Calculated properties

Calculations on ZnThN₂ (space group R3̄m) with HSE06+D3 yield an average volume per atom of 17.7 Å^3/atom. Calculations on SrRuP (space group P4/nmm) with r2SCAN+rVV10 yield an average volume per atom of 24.0 Å^3/atom.